DFT results

compound	case	functional	remark	thermodynamic transition level ε(0/-1) relative to the 4H-SiC valence band maximum [eV]
N on C's site near the interface of nitrided SiO2 on the polar faces of 4H-SiC	1.4 Å into 4H-SiC from interface 1, Si face (0001) of 4H-SiC against nitrided SiO₂	DFT (r2SCAN)	one site in one model; a metastable level in HSE06; the same calculation in HSE06 missed its lab check	2.45